Simulation summary

We ran PBE+D3 on In6P4SbAs (space group Cm) (remark: doubtful: it includes the strain energy of another functional's geometry) and found that its excess enthalpy over a mechanical mixture of Imm2 In<sub>3</sub>P<sub>2</sub>As and Imm2 In<sub>3</sub>P<sub>2</sub>Sb is 3.344 meV per atom.